Calculated properties

| crystal | space group | case | method | remark | result |
|---|---|---|---|---|---|
| disilicon dinitride oxide (Si2N2O) | - | lattice Si atom given an initial recoil energy, sinoite-type, a > b > c, 3 N + 1 O coordinated site, 200 atoms, T = 0 K, recoil ~3° off a bond line and tilted toward that bonded atom, 3° off the closest bond, 97° to the c axis, passing 0.1 Å from the O atom 1.6 Å ahead, one run with a 32.6 eV recoil | r²SCAN molecular dynamics | - | time of the highest potential energy 62.4 fs; distance of the struck atom from its site (at the highest potential energy) 0.07 Å; closest N-N approach in the cell 2.50 Å; closest N-O approach in the cell 1.32 Å; closest N-Si approach in the cell 1.46 Å; closest O-O approach in the cell 2.22 Å |
| aqueous reaction between the NH2O⁻ anion and Si(SiH3)(OH)2-H (a cluster analogue of silicon) that breaks the Si–H bond | - | explicit solvation by 3 further H2O, 1 mol dm⁻³ etchant, by an associative mechanism | r²SCAN-D4/SMD//B3LYP-D4 | this method missed its lab check; the change with temperature is unreliable; a lower path may exist | log10 of the Eyring rate per bond in s⁻¹ (80 °C, 1 mol/L of etchant) 3.4 |
| Mo | Im-3m | cleavage through a sheet of Ga on Mo sites in the (100) plane, 2.52 Ga per nm² or 1 per 4 primitive cells of the plane, neutral cell, cut between atomic planes 1.58 Å apart | DFT (r2SCAN) | r2SCAN probably overstates the clean faces' magnetism | rigid separation energy (at a rigid opening of 0.25 Å) 0.422 J/m²; rigid separation energy (at a rigid opening of 0.45 Å) 1.100 J/m²; rigid separation energy (at a rigid opening of 0.65 Å) 1.879 J/m²; rigid separation energy (at a rigid opening of 0.9 Å) 2.838 J/m²; rigid separation energy (at a rigid opening of 1.4 Å) 4.374 J/m²; rigid separation energy (at a rigid opening of 2.2 Å) 5.743 J/m² |
| corundum (alumina) | - | Ni_i, charge -1, spin 1/2, about C1 symmetry, nucleus: O with 4 Al at 1.81 to 2.01 Å and 1 Ni at 2.22 Å, 2.22 Å from the atom with the most spin | r²SCAN on HSE06 geometries | this charge is never the stable one; in a test radical the isotropic part was over 25% off the all-electron value | isotropic ¹⁷O hyperfine coupling a -194 MHz; axial ¹⁷O hyperfine coupling b (A∥ = a + 2b) -10.5 MHz |
| zircon-type hafnium silicate | - | N_O, net spin moment: 0 μB for charge +1, 1 μB for charge 0 | DFT (r2SCAN) | one charge is never the lowest (negative U); the same atoms are lower as another defect; the spin is unsure; this method missed its lab check | transition level above valence band (+1/0) 0.36 eV; transition level below conduction band (+1/0) 5.63 eV |
| gallium nitride (GaN) | - | (Li_Ga + H_i) complex, charge +1, spin 1, about Cs symmetry, nucleus: Ga with 4 N at 1.91 to 1.99 Å and 1 Li at 2.59 Å, 1.99 Å from the atom with the most spin, mean of 2 alike | DD-PBE0 on HSE06 geometries | - | quadrupole coupling eQVzz/h of ⁶⁹Ga 23.1 MHz; net spin on the atom (in its Voronoi cell) -0.002 electrons |
| CH on Se's site in free-standing monolayer PdSe2 (pentagonal) | - | - | rev-vdW-DF2 | not checked against measurements | formation energy when neutral (from graphite, H2 gas and solid Se) 2.78 eV |
| Si–N bond cleavage by aqueous HF2⁻ in the silicon nitride cluster model Si(OH)3-NHSiH3 | - | no explicit water beyond the model, etchant concentration 1 mol·L⁻¹, associative mechanism | DLPNO-CCSD(T)/CBS//B3LYP-D4 plus ωB97M-V/SMD solvation | this method missed its lab check; with so few waters the separated reactants lie too high, so the etchant seems too reactive | Gibbs energy of the reactant complex relative to the separated reactants (25 °C) -4.3 kJ/mol; Gibbs energy of the first transition state relative to the separated reactants (Si-F forms, 25 °C) 23.7 kJ/mol; Gibbs energy of the first intermediate relative to the separated reactants (adduct, 25 °C) 7.3 kJ/mol; Gibbs energy of the second transition state relative to the separated reactants (H transfer, 25 °C) 37.9 kJ/mol; Gibbs energy of the second intermediate relative to the separated reactants (adduct, 25 °C) 4.2 kJ/mol; Gibbs energy of the third transition state relative to the separated reactants (Si-N breaks, 25 °C) 8.1 kJ/mol |
| amorphous La2Si2O7 | - | one H2 molecule, at one cell's bottleneck, in a ring of 2 La, 3 Si and 5 O atoms, centred 1.76 Å from the nearest atom of the undisturbed glass, closest contact H to O 1.96 Å | rev-vdW-DF2 on r²SCAN+rVV10 geometries | not checked against measurements; a learned potential made the glass; a structure isn't fully relaxed; the top is approximate, as no saddle converged | barrier to permeation (highest point of the easiest path through the glass, relative to the free gas) 1.06 eV; barrier to diffusion (highest point of the easiest path through the glass, relative to the lowest site) 0.91 eV |
| clean Ge(001)-2×1 at an in-plane strain of −1.5% | - | reaction SiH3CH3(g) → SiH2CH3* + H* (dissociative adsorption) at the two atoms of one dimer (bare Ge and bare Ge), periodic surface cell, 2.48 nm² | r²SCAN+rVV10 | this method missed its lab check on barriers | activation barrier (from the adsorbed state) 0.64 eV; transition-state energy (relative to the separated reactants) 0.13 eV; reverse barrier 1.72 eV; overall barrier (largest rise from any state to a later one) 0.64 eV |
| cubic ZnS (F-43m) with Cl on 6.25% of the S sites (1.6×10²¹ cm⁻³) | - | periodic array of neutral dopants, at the undoped r2SCAN lattice, no spin-orbit coupling | LAK on r²SCAN geometries | the same calculation in HSE06 missed its lab check | computed change in the band gap on doping (between the host-like band edges) -0.041 eV |
| amorphous oxide with a metal composition of In:Ga:Zn = 10:1:1 | - | 11 O atoms (those within 4 Å of the defect) at an O vacancy (charge +2; the missing O was bonded to 2 In and 1 Zn; nearest metals In at 2.4 Å, Zn at 2.5 Å, In at 2.6 Å, In at 3.3 Å and In at 3.6 Å) | DFT (r2SCAN) | not checked against measurements; a learned potential made the glass; the structure isn't a minimum in HSE06; includes a lasting rearrangement of the glass; without the cell's charged background, about 0.2 eV higher per unit of positive charge | mean initial-state O 1s binding-energy shift (relative to the same atoms without the defect) 0.07 eV |
| Cl-segregated Ru(0001)/TaN(0001) coincidence interface, with TaN in the WC prototype and Ta-terminated | - | interfacial solute density of one atom per 1.01 nm², 16:13 surface cells in coincidence at 13.9°, TaN side strained by 2.2% and 2.2% | DFT (r2SCAN) | this method missed its lab check; an idealized interface, with no sites tried inside the TaN; the host has moments that may be an artifact; the conductor would break within itself first | Rice-Wang change in the work of separation per solute atom (negative if embrittling) (solute on the Ru fracture surface) -5.03 eV; change in the work of separation per area (solute on the Ru fracture surface) -0.80 J/m² |
| anatase titanium dioxide | - | Cr_Ti, charge +2, spin 1, about Cs symmetry, nucleus: O with 2 Ti at 1.92 to 1.94 Å and 1 Cr at 2.06 Å, 2.06 Å from the atom with the most spin | hybrid DFT (HSE06) | a lower, rearranged state exists; the ground state is unsure | isotropic ¹⁷O hyperfine coupling a 0.10 MHz; axial ¹⁷O hyperfine coupling b (A∥ = a + 2b) -3.19 MHz; quadrupole coupling eQVzz/h of ¹⁷O 2.67 MHz; field-gradient asymmetry η 0.29; net spin on the atom (in its Voronoi cell) 0.022 electrons; net p spin on the atom (in its PAW sphere) 0.016 electrons |
| gas-phase metathesis of Ta(CH3)3Cl2 with SiH3N(CH3)2 to form Ta(N(CH3)2)(CH3)3Cl and SiH3Cl | - | - | ωB97X-D3(BJ) | - | Ta-Cl distance (reacting bond in the first reactant) 2.33 Å; Ta-Cl Mayer bond order (reacting bond in the first reactant) 1.11; Hirshfeld charge on the Ta in the first reactant 0.68 e; Si-N distance (reacting bond in the second reactant) 1.72 Å; Si-N Mayer bond order (reacting bond in the second reactant) 1.11; Hirshfeld charge on the Si in the second reactant 0.34 e |
| SiO2 on 4H-SiC(11-20) | - | O atom (bonded to 2 Si at 1.63 Å with an angle of 131°; 2.2 Å from the defect's centre; 0.8 Å into the 4H-SiC from the interface) at a Si vacancy (charge -1; spin moment 1 μB; 2.2 Å into the 4H-SiC from the interface) in a stack | PBEsol ΔSCF on HSE06 geometries | atoms' shifts narrowly missed their lab check; one small model of the interface; the mean of any spin-split line; includes a wider rearrangement of the stack; atoms move off their sites | core-level O 1s binding-energy shift (relative to the same atom without the defect) -0.70 eV |
| regular Si-Si bond with added NH near the interface of SiO2 on Si0.5Ge0.5(001) strained to Si | - | at a depth of 1.6 Å in the Si0.5Ge0.5 from interface 1 | DFT (r2SCAN) | one site in one model; shallow levels aren't counted; a lower structure may be missing | stable charge across the gap of Si0.5Ge0.5 0.00 e |
| gaseous isobutane | - | C atom (bonded to H and 3 C), free gas-phase molecule | CCSD(T) with a fixed core hole on r²SCAN+rVV10 geometries | - | core-level C 1s binding-energy shift (relative to C bonded to 4 H in gaseous CH4) -0.26 eV |
| amorphous In-Ga oxide (In:Ga = 2:1) | - | O atom (neighbours In at 2.05 Å (which has 6 O), In at 2.08 Å (6 O), In at 2.10 Å (6 O)), defect-free, quenched sample 2, 1 eV broadening, energy scale calibrated to ZnO's measured peak | r²SCAN with a full core hole | such values missed their lab check; a learned potential made the glass | onset of the O K-edge absorption (where the cross-section reaches 0.25 Mb) 531.27 eV; centroid of the O K-edge absorption (over 528 to 548 eV) 538.47 eV; peak energy of the O K-edge absorption (1st of 4 peaks) 532.6 eV; peak energy of the O K-edge absorption (2nd of 4 peaks) 536.4 eV; peak energy of the O K-edge absorption (3rd of 4 peaks) 538.2 eV; peak energy of the O K-edge absorption (4th of 4 peaks) 545.2 eV |
| tantalum nitride (TaN) | P-62m, #189 | bound Br–vacancy pair, with the vacancy on the N site,, Br adjacent to 5 Ta and 6 N | DFT (r2SCAN) | - | vibrational energy ħω of Br in the fixed host (lowest of three modes) 34 meV; vibrational energy ħω of Br in the fixed host (middle of three modes) 37 meV; vibrational energy ħω of Br in the fixed host (highest of three modes) 41 meV |
| α-AlF3(01-12) at its sixfold site | - | reaction Al(OiPr)2* + F* + iPrOH(g) → Al(OiPr)3* + HF(g) at a top Al atom (originally bonded to 6 F), 1.92 nm² cell | r²SCAN+rVV10 | not checked against measurements; a state may be metastable | reaction energy of the ligand's uptake 1.22 eV |
| elementary step *SiCl2I2 → *SiClI2 + *Cl on the Ni/Si-terminated (010) facet of NiSi in the cell setting with b < a < c | - | - | rev-vdW-DF2 | this method missed its lab check; the path may rise further; only an estimate, as no saddle converged | activation barrier from the adsorbed reactant 0.17 eV; energy of the transition state relative to the gas-phase reactant -0.69 eV |
| amorphous HfO2 with an OH surface density of 6.7 per nm² | - | recoil ejection of O from the surface, one trajectory with 12.65 eV imparted along the outward normal to O lying 3.17 Å below the uppermost atom and held to the surface by 3 O-Hf bonds, 1.19 nm² surface cell at 0 K | r²SCAN molecular dynamics | a learned potential made the glass | gain in potential energy (at 4.44 fs) 1.35 eV; gain in potential energy (at 9.31 fs) 4.09 eV; gain in potential energy (at 14.03 fs) 6.21 eV; gain in potential energy (at 20.72 fs) 7.68 eV; gain in potential energy (at 28.37 fs) 8.57 eV; gain in potential energy (at 35.28 fs) 8.88 eV |
| Si0.5Ge0.5(100), with OH on each dimer's Si and H on its Ge, on alternate sides of the row | - | surface O atom (bonded to H and Si, and to Hf of the adsorbate; donating an H bond to O; 0.2 Å above the adsorbate-free surface's top heavy atom) beside intact adsorbed Hf(NMe2)4, coverage 0.82 per nm² | r²SCAN ΔSCF on r²SCAN+rVV10 geometries | its lab check passed, but had no case like this; one random arrangement of the alloy; at best metastable, as a reacted form is lower | core-level O 1s binding energy (from the vacuum level of the adsorbate-free surface, calibrated to one measured line) 536.37 eV |
| transition state 2 for Si-N bond breaking by H2O in the silicon nitride model cluster SiF3-N(SiH3)2 in water | - | 2 further explicit waters, in pure water, associative path; at this point: Si-O forms | B3LYP-D4/C-PCM | - | Si-N distance (bond to the leaving group) 1.730 Å; magnitude of the imaginary frequency 68 cm-1; Si-O distance (forming bond) 2.941 Å; angle between the forming bond and the bond to the leaving group 176 degrees |
| amorphous oxide of In and Zn in the atomic ratio 1:2 | - | Zn atom (with a share of the trapped electrons; neighbours O at 1.94, 1.99 and 2.17 Å; nearest metal Zn at 2.44 Å; 1.83 Å from the defect) at an O vacancy holding one H (charge -1; as H on metal; the missing O was bonded to 4 Zn; nearest metals Zn at 1.8 Å, Zn at 1.8 Å, Zn at 2.0 Å, Zn at 2.1 Å and Zn at 2.9 Å) | LAK ΔSCF on r²SCAN geometries | not checked against measurements; a learned potential made the glass; it may ionize in a larger cell; metals trap two of the electrons, and in HSE06 such forms are almost never as stable as charge +1; without the cell's charged background, about 0.2 eV higher per unit of positive charge | core-level Zn 2p binding-energy shift (relative to its element's mean in the defect-free film) 0.17 eV |
| polar o-HfO2 with 12.5% of the cations replaced by Ce | - | in-plane cell vectors of the polar phase's (001) plane scaled by -2% biaxial strain, own orientation of lowest energy, one special quasi-random Hf28Ce4O64 cell | HSE06 on r²SCAN+rVV10 geometries | not checked against measurements | computed band gap (counting any defect levels) 3.92 eV |
| amorphous oxide with a metal composition of In:Ga:Zn = 2:3:1 | - | O atom (bonded to 2 Ga and 1 Zn; 3.26 Å from the defect) at an O vacancy holding two H (charge +2; as one H on metal and a hydroxyl; the missing O was bonded to 2 In and 1 Ga; nearest metals Ga at 1.8 Å, In at 2.1 Å, In at 2.5 Å, Ga at 2.9 Å and Zn at 3.1 Å) | DFT (r2SCAN) | not checked against measurements; a learned potential made the glass; without the cell's charged background, about 0.2 eV higher per unit of positive charge; with the core hole its sign may differ | initial-state O 1s binding-energy shift (relative to its element's mean in the defect-free film) 0.19 eV; initial-state O 1s binding-energy shift (relative to the same atom without the defect) 0.15 eV |
| the gas-phase ligand exchange W((CH3)3CN)2(N(CH3)2)2 + AlH3 → WH((CH3)3CN)2(N(CH3)2) + AlH2(N(CH3)2) | - | - | transition-state theory with Eckart tunneling on ωB97M-V//ωB97X-D3(BJ) (ωB97X-V for some structures) | not checked against measurements; in ωB97M-V at 300 °C it's limited by collisions, so only an upper bound; overstated, as the saddle lies below the reactants; the pair may be trapped as a complex | log10 of the rate constant in cm³ molecule⁻¹ s⁻¹ (100 °C, high-pressure limit) -9.4; log10 of the rate constant in cm³ molecule⁻¹ s⁻¹ (200 °C, high-pressure limit) -9.3; log10 of the rate constant in cm³ molecule⁻¹ s⁻¹ (300 °C, high-pressure limit) -9.3; log10 of the rate constant in cm³ molecule⁻¹ s⁻¹ (400 °C, high-pressure limit) -9.3 |
| reaction Co(EtCp)2(g) + 14 HCOOH(g) → Co(s) + 28 CO(g) + 23 H2(g) | - | - | optB88-vdW//rev-vdW-DF2 | this method missed its lab check, putting depositions too far uphill | electronic reaction energy 32.52 eV; reaction free energy with each gas at 1 bar (200 °C) 2.73 eV; reaction free energy with each gas at 1 bar (300 °C) -2.22 eV; reaction free energy with each gas at 1 bar (400 °C) -7.21 eV |
| fluorinated wurtzite ZnO(10-10), with 11.9 F per nm² | - | surface Zn atom (bonded to 2 F and O, and to Cl of the adsorbate; 1.3 Å below the adsorbate-free surface's top heavy atom) beside reacted HCl (split into Cl (on Zn) and H (on O)), coverage 0.75 per nm² | PBEsol ΔSCF on r²SCAN+rVV10 geometries | its lab check passed, but had no case like this; the surface is metastable, as it has a lower form; other products may be lower | core-level Zn 2p3/2 binding-energy shift (relative to the substrate's own line) 0.89 eV |
| bare NiAl(110) | - | ordered monolayer of the phosphonic acid C4H11O3P (R-PO(OH)2 → RPO3H* + ½ H2, R = butyl), 4.33 molecules per nm², 1 per cell | r²SCAN+rVV10 on rev-vdW-DF2 geometries | not checked against measurements | reaction energy per molecule (from the uncoated surface and the gas, negative if favourable) -2.64 eV; work function of the uncoated surface 4.90 eV |